When WMoCo$_{6}$ (No. 187) (uniaxial strain ∥ [11-20]: -2%) is calculated with vdW-DF2, the net magnetic moment is 0.2 μB per atom.

We ran DFT-PBE on K3Cd2Cl7 (I4/mmm) (-2.25% biaxial strain in the (100) plane, other dimensions held) and found that its mean electron effective mass is 0.44 electron masses.

When InGa$_{3}$Se$_{3}$S (No. 156) (at 4 GPa) is calculated with PET-OMat-S+D3(BJ) (machine-learned potential), the volume is 23 Å³ per atom.

We ran DFT-PBE on hexagonal BaVS3 (P63/mmc) and found that its density of states within about 0.2 eV of the Fermi level is 0.660 states/eV per atom, its spin polarisation near the Fermi level is 81.68 % and its largest spin moment on one atom is 0.777 μB.